DFT results

According to r2SCAN, PtCu2Zn (I-4m2) has a shear modulus of 57.0 GPa, a Young's modulus of 155 GPa, a Poisson ratio of 0.36, a density of 12.4 g/cm³, a hydrostatic bulk modulus of 178 GPa and a universal anisotropy index of 0.97. At the r2SCAN level, lithium lanthanum thorium nitride (LiLaTh₂N₄) (Cmcm) shows a shear modulus of 47.5 GPa, a Young's modulus of 126 GPa, a Poisson ratio of 0.33, a density of 8.59 g/cm³, a hydrostatic bulk modulus of 124 GPa and a universal anisotropy index of 4.0. At the r2SCAN level, BaInF5 (C2/c) shows a shear modulus of 16.3 GPa, a Young's modulus of 44.7 GPa, a Poisson ratio of 0.37, a density of 4.15 g/cm³, a hydrostatic bulk modulus of 56.8 GPa and a universal anisotropy index of 15. According to r2SCAN, CaYPd₂ intermetallic (P4/mmm) has a shear modulus of 30.8 GPa, a Young's modulus of 81.8 GPa, a Poisson ratio of 0.33, a density of 6.66 g/cm³, a hydrostatic bulk modulus of 78.6 GPa and a universal anisotropy index of 0.03. At the r²SCAN+rVV10 level, CdZnTeSe (R3m) shows a shear modulus of 18.2 GPa, a Young's modulus of 48.6 GPa, a Poisson ratio of 0.34, a density of 5.65 g/cm³, a hydrostatic bulk modulus of 49.8 GPa and a universal anisotropy index of 0.92. At the r2SCAN level, La₂Ni₄Zn₅ intermetallic (Fmmm) shows a shear modulus of 36.4 GPa, a Young's modulus of 97.1 GPa, a Poisson ratio of 0.33, a density of 7.56 g/cm³, a hydrostatic bulk modulus of 96.7 GPa and a universal anisotropy index of 0.66. At the r2SCAN level, HfZr₃C₂S₂ (P3m1) shows a shear modulus of 123 GPa, a Young's modulus of 300 GPa, a Poisson ratio of 0.21, a density of 7.31 g/cm³, a hydrostatic bulk modulus of 175 GPa and a universal anisotropy index of 0.08. According to r2SCAN, BiAl(BO₃)₂ (C2) has a shear modulus of 20.4 GPa, a Young's modulus of 49.7 GPa, a Poisson ratio of 0.22, a density of 4.35 g/cm³, a hydrostatic bulk modulus of 11.7 GPa and a universal anisotropy index of 20. At the r2SCAN level, palladium gold boride (Pd₆Au₂B) (Fm3̄m) shows a shear modulus of 42.3 GPa, a Young's modulus of 117 GPa, a Poisson ratio of 0.39, a density of 13.1 g/cm³, a hydrostatic bulk modulus of 173 GPa and a universal anisotropy index of 0.30. At the r2SCAN level, tantalum platinum antimonide (Ta₆PtSb) (Pm3̄) shows a shear modulus of 76.4 GPa, a Young's modulus of 205 GPa, a Poisson ratio of 0.34, a density of 16.3 g/cm³, a hydrostatic bulk modulus of 216 GPa and a universal anisotropy index of 1.1. Measurements on LiAg (Pm-3m) find a density of 5.99 g/cm³ (CsCl type). According to r2SCAN, β-LiAg (Pm3̄m) has a shear modulus of 13.1 GPa, a Young's modulus of 36.0 GPa, a Poisson ratio of 0.37, a density of 6.14 g/cm³, a hydrostatic bulk modulus of 46.6 GPa and a universal anisotropy index of 11. According to r2SCAN, Y2Ru2Ir3B4 (Fmmm) has a shear modulus of 107 GPa, a Young's modulus of 276 GPa, a Poisson ratio of 0.29, a density of 11 g/cm³, a hydrostatic bulk modulus of 220 GPa and a universal anisotropy index of 0.13. According to r²SCAN+rVV10, PdSO₄ (Cc) has a shear modulus of 26.0 GPa, a Young's modulus of 62.6 GPa, a Poisson ratio of 0.21, a density of 4.15 g/cm³, a hydrostatic bulk modulus of 23.9 GPa and a universal anisotropy index of 19. According to r2SCAN, palladium gold telluride (Pd₇AuTe₂) (I4/mmm) has a shear modulus of 25.0 GPa, a Young's modulus of 70.7 GPa, a Poisson ratio of 0.41, a density of 11 g/cm³, a hydrostatic bulk modulus of 135 GPa and a universal anisotropy index of 3.1. In experiments on ZnS (phase not stated), the Young's modulus is 75 GPa (single crystal) and the bulk modulus is 80.41 GPa (273 K). In experiments on ZnS (sphalerite, F-43m), the shear modulus is 31.5 GPa (298 K) and the Poisson's ratio is 0.29 (CVD material). In experiments on ZnS (wurtzite, P63mc), the density is 4 g/cm³ (specific gravity). At the r2SCAN level, 15R-ZnS (R3m) shows a shear modulus of 35.4 GPa, a Young's modulus of 92.3 GPa, a Poisson ratio of 0.30, a density of 4.13 g/cm³, a hydrostatic bulk modulus of 78.3 GPa and a universal anisotropy index of 0.23. At the r²SCAN+rVV10 level, BiO(IO3) (Pca21) shows a shear modulus of 37.7 GPa, a Young's modulus of 95.3 GPa, a Poisson ratio of 0.27, a density of 7.52 g/cm³, a hydrostatic bulk modulus of 67.3 GPa and a universal anisotropy index of 0.09.